Formula; Space group; Case; Theory; Remark; Surface energy per unit area [J/m²]; experimental value
TiVSi4(001); C2/m; 21.2 Å slab; PBEsol; -; 1.49; -
α-LiBi(110); -; 16.5 Å slab; optB86b-vdW; doubtful: it includes the strain energy of another functional's geometry; 0.48; -
Nb2VSe4(010); C2/m; 8.6 Å slab; MACE-MPA-0 (machine-learned potential); not the ground state; 0.77; -
ordered PdGe0.5Si0.5(100); P2_1; 9.8 Å slab; HSE06; doubtful: it includes the strain energy of another functional's geometry; 0.68; -
Pb5SSe2Te2(100); Immm; 8.8 Å slab; r²SCAN+SOC; doubtful: it includes the strain energy of another functional's geometry; 0.20; -
TiNi2Cu(110); P4/mmm; 10.7 Å slab; vdW-DF3-opt1; doubtful: it includes the strain energy of another functional's geometry; 1.98; -
CsK2At3; P-3m1; (10-10) surface, 4.5 Å film; HSE06; -; 0.16; -
Ag3AsS4(100); I-42m; 14.1 Å slab; PET-OMat-S+D3(BJ) (machine-learned potential); -; 0.52; -
Cu2ZnSiS3Se(010); Cm; 11.1 Å slab; HSE06; -; 0.49; -
Cr2FeAl(110); F-43m; 6.0 Å slab; mBEEF; doubtful: it includes the strain energy of another functional's geometry; 2.05; -
Y2CoAl(110); P4/mmm; 7.2 Å slab; PBEsol; -; 1.36; -
Ta2W3Mo4(11-20); P-3m1; 4.5 Å slab; PBEsol; -; 3.18; -
PdNiF6(10-10); R-3; 4.3 Å slab; PBEsol; -; 0.66; -
BaPtGa2; R-3m; (11-20) surface, 8.6 Å film; r2SCAN; -; 0.84; -
Ba2HfSe4(100); I4/mmm; 12.8 Å slab; HSE06; -; 0.39; -
V3W(110); Fm-3m; 10.6 Å slab; r²SCAN+SOC; doubtful: it includes the strain energy of another functional's geometry; 2.85; -
CoPtSi(110); F-43m; 9.6 Å slab; MACE-MPA-0 (machine-learned potential); -; 1.76; -
WCr8(110); I4/mmm; 12.1 Å slab; r²SCAN+rVV10; doubtful: it includes the strain energy of another functional's geometry; 3.92; -
Ga(010); Cmcm; 12.0 Å slab; MACE-MPA-0 (machine-learned potential); -; 0.49; Ga (Cmce): mean surface energy = 0.77 J/m² (293 K)
B2 TiRu(110); Pm-3m; 6.5 Å slab; PBEsol; -; 2.84; -
Zr2TiGa2; P4/mbm; (100) surface, 7.0 Å film; PET-OMat-S (machine-learned potential); -; 1.95; -
VWGe4; C2/m; (110) surface, 6.1 Å film; LDA; doubtful: it includes the strain energy of another functional's geometry; 1.92; -
Ti2As(001); Pnma; 12.2 Å slab; HSE06; doubtful: it includes the strain energy of another functional's geometry; 1.86; -
ScPd5Zn4; P4/mmm; (101) surface, 9.3 Å film; PET-OMAD-S (machine-learned potential); -; 1.62; -
FePd2Ni6(010); C2/m; 3.6 Å slab; r2SCAN; -; 2.22; -
ferruccite (NaBF4); Cmcm; (100) slab, 6.8 Å slab; r2SCAN; -; 0.16; -
TiWO3; C2/m; (001) surface, 13.3 Å film; PBEsol; -; 1.03; -
RuFeRhGa; F-43m; (110) surface, 6.3 Å film; PBEsol; -; 2.35; -
Pd7BiTe2(100); I4/mmm; 8.7 Å slab; r²SCAN+SOC; doubtful: it includes the strain energy of another functional's geometry; 0.43; -
Pt2Pd2Sn(110); C2/m; 10.2 Å slab; LDA (VWN); doubtful: it includes the strain energy of another functional's geometry; 2.07; -
YbPb(101); P4/mmm; 5.5 Å slab; r²SCAN+D3(BJ); doubtful: it includes the strain energy of another functional's geometry; 0.79; -
Zr2Ti3Si4(010); P2_1/c; 10.2 Å slab; TM; doubtful: it includes the strain energy of another functional's geometry; 2.77; -